- Ga-Zn-O in the amorphous phase (Ga:Zn at. ratio 1:2), H atom (of a hydroxyl; nearest O at 0.972 and 1.85 Å; its O has Zn at 1.87 Å (which has 4 O), Zn at 1.93 Å (4 O)) at interstitial H (charge +1; as a hydroxyl; nearest metals Zn at 2.4 Å, Zn at 2.5 Å, Ga at 2.6 Å, Zn at 2.7 Å and Ga at 3.4 Å): r2SCAN (remark: such values missed their lab check, which had only other elements; a learned potential made the glass; includes a lasting rearrangement of the glass) ²H C_Q 0.266 MHz, electric-field-gradient (EFG) asymmetry η 0.06
- Ga-Zn-O in the amorphous phase (Ga:Zn at. ratio 1:5), H atom (neighbours Zn at 1.77 Å (which has 4 O), Zn at 1.78 Å (4 O); nearest O at 2.58 and 2.59 Å) at interstitial H (charge -1; as H on metal; nearest metals Zn at 1.8 Å, Zn at 1.8 Å, Zn at 2.6 Å, Zn at 2.8 Å and Zn at 2.8 Å): r2SCAN (remark: such values missed their lab check, which had only other elements; a learned potential made the glass; usually not the lowest form at this charge) ²H C_Q 0.051 MHz, electric-field-gradient (EFG) asymmetry η 0.10
- In-Zn-O in the amorphous phase (In:Zn at. ratio 5:1), H atom (neighbours In at 2.01 Å (which has 4 O), In at 2.06 Å (5 O); nearest O at 2.57 and 2.58 Å) at an O vacancy holding one H (charge -1; as H on metal; the missing O was bonded to 3 In; nearest metals In at 1.7 Å, In at 2.0 Å, In at 2.3 Å, In at 2.9 Å and Zn at 3.4 Å): LAK on r2SCAN geometries (remark: such values missed their lab check, which had only other elements; a learned potential made the glass; the structure isn't a minimum in HSE06; it may ionize in a larger cell; metals trap two of the electrons, and in HSE06 such forms are almost never as stable as charge +1) ²H C_Q 0.024 MHz, electric-field-gradient (EFG) asymmetry η 0.76
- In-Ga-O in the amorphous phase (In:Ga at. ratio 1:2), H atom (neighbours Ga at 1.72 Å (which has 4 O), In at 1.93 Å (5 O); nearest O at 2.49 and 2.56 Å) at interstitial H (charge -1; as H on metal; nearest metals Ga at 1.7 Å, In at 1.9 Å, Ga at 3.0 Å, Ga at 3.3 Å and In at 3.3 Å): r2SCAN (remark: such values missed their lab check, which had only other elements; a learned potential made the glass; usually not the lowest form at this charge) ²H C_Q 0.063 MHz, electric-field-gradient (EFG) asymmetry η 0.22
- amorphous In-Ga oxide (In:Ga = 1:1), H atom (neighbours Ga at 1.80 Å (which has 4 O), In at 1.84 Å (4 O); nearest O at 2.30 and 2.43 Å) at an O vacancy holding one H (charge +1; as H on metal; the missing O was bonded to 1 In and 2 Ga; nearest metals Ga at 1.6 Å, In at 2.1 Å, Ga at 2.1 Å, In at 3.5 Å and Ga at 3.7 Å): r2SCAN (remark: such values missed their lab check, which had only other elements; a learned potential made the glass) ²H C_Q 0.044 MHz, electric-field-gradient (EFG) asymmetry η 0.63
- amorphous indium gallium zinc oxide with an atomic ratio of In:Ga:Zn = 4:1:1, H atom (neighbours In at 1.75 Å (which has 4 O), In at 2.19 Å (3 O); nearest O at 2.45 and 2.54 Å) at an O vacancy holding one H (charge -1; as H on metal; the missing O was bonded to 4 In; nearest metals In at 1.6 Å, In at 2.0 Å, In at 2.3 Å, In at 2.7 Å and In at 3.8 Å): HSE06 on r2SCAN geometries (remark: such values missed their lab check, which had only other elements; a learned potential made the glass; it may ionize in a larger cell; metals trap two of the electrons, and in HSE06 such forms are almost never as stable as charge +1) ²H C_Q 0.064 MHz, electric-field-gradient (EFG) asymmetry η 0.18
- amorphous In-Ga-Zn oxide (In:Ga:Zn = 5:1:6), H atom (neighbours In at 1.71 Å (which has 4 O), Zn at 2.05 Å (4 O); nearest O at 2.31 and 2.39 Å) at an O vacancy with one H 3.3 Å away (charge -1; as H on metal; the missing O was bonded to 2 In and 2 Zn; the metals nearest to the vacant site are In at 1.6 Å, Zn at 1.8 Å, Zn at 2.0 Å, Zn at 2.3 Å and Zn at 3.6 Å): LAK on r2SCAN geometries (remark: such values missed their lab check, which had only other elements; a learned potential made the glass; it may ionize in a larger cell; metals trap two of the electrons, and in HSE06 such forms are almost never as stable as charge +1) ²H C_Q 0.080 MHz, electric-field-gradient (EFG) asymmetry η 0.01
- amorphous indium gallium zinc oxide with an atomic ratio of In:Ga:Zn = 2:3:1, H atom (of a hydroxyl; nearest O at 0.986 and 2.04 Å; its O has In at 2.14 Å (which has 5 O), In at 2.37 Å (6 O), In at 2.43 Å (5 O)) at interstitial H (charge +1; as a hydroxyl; nearest metals In at 2.5 Å, In at 2.6 Å, In at 2.8 Å, In at 2.9 Å and Ga at 3.1 Å): r2SCAN (remark: such values missed their lab check, which had only other elements; a learned potential made the glass) ²H C_Q 0.235 MHz, electric-field-gradient (EFG) asymmetry η 0.04